Calculated properties

monoclinic KV3O7 (space group C2/m) | r2SCAN meta-GGA | shear modulus 42 GPa | Young's modulus 105 GPa
Sr2Ni9Ga (space group Cmmm) | r2SCAN meta-GGA | volume 14.4 Å³/atom
Gd3InSi (space group Cmmm), (130) surface | r2SCAN meta-GGA | surface energy 1.08 J/m2
Ge2TeS (space group R3m) | r2SCAN+rVV10 | bulk modulus 39 GPa
Ni2In-type MnPtGa | r2SCAN meta-GGA | energy of the cheapest swap of two unlike atoms 1.27 eV
rhombohedral CaMo16O44 (space group R-3) | r2SCAN meta-GGA (remark: the magnetic order is undecided) | net magnetic moment 0.03 μB/atom
orthorhombic BaCuScS3 (space group Cmcm) | r2SCAN meta-GGA | formation energy -1.89 eV/atom
tetragonal CaMgGa3 (space group I-4m2) | r2SCAN meta-GGA | density 4.40 g/cm³ | energy above competing phases -10 meV/atom | cohesive energy 2.90 eV/atom | states at Fermi level 0.21 per eV per atom
tetragonal HoAu2Zn9 (space group I4_1/amd), (001) surface plane | r2SCAN meta-GGA | work function 4.36 eV
monoclinic MgNiSi2O6 (space group C2/c), neutral vacant O site | r2SCAN+U | change of the net moment by a vacancy 0.00 μB
orthorhombic Ba2AcPt (space group Pnma) | r2SCAN meta-GGA | formation energy -0.54 eV/atom
triclinic Ba5InIr4O18 (space group P1) | r2SCAN meta-GGA | shear modulus 25 GPa | Young's modulus 64 GPa
Hf2Al (space group I4/mcm) | r2SCAN meta-GGA | bulk modulus 116 GPa
orthorhombic EuBr3 (space group Cmcm), (010) surface plane | r2SCAN+rVV10 | work function 7.27 eV
V6CoGe (space group Pm-3) | r2SCAN meta-GGA | net magnetic moment 0.00 μB/atom
Fe7Ge3 (space group C2/m) | r2SCAN+rVV10 | formation energy -0.03 eV/atom
orthorhombic LaCu5Si3 (space group Cmcm) | DFT (PBEsol) | formation energy -0.37 eV/atom
orthorhombic Ba2PdH4 (space group Pnma) | HSE06 hybrid DFT | calculated least direct gap 2.47 eV
tetragonal CaLaCo4As4 (space group P4/mmm) | r2SCAN meta-GGA | surface energy of the lowest termination of the easiest face 0.49 J/m²
monoclinic AsN9 (space group P2_1/c) | DD-r2SCANH with spin-orbit coupling | excess of the least direct gap over the band gap by DD-r2SCANH 0.05 eV
chalcopyrite-type ZnSnSb2, (100) surface plane | r2SCAN meta-GGA | surface energy 0.57 J/m2
trigonal HgSb4Te7 (space group P-3m1), (0001) surface plane | the study of adsorption in HSE06+D4 (starting from r2SCAN+D4's structures) (remark: on one of two sides that nearly tie) | adsorption energy of CO by HSE06+D4 -0.10 eV
Ti5Al2C3 MAX phase, dilute B impurity | r2SCAN meta-GGA | heat of solution of B on C's site -0.45 eV | heat of solution of B on C's site at saturation 1.10 eV | change of volume by one atom of B on C's site 3.0 Å³
Ag3SnTe3 (space group P21/c), (10-1) surface | r2SCAN+rVV10 | surface energy 0.29 J/m2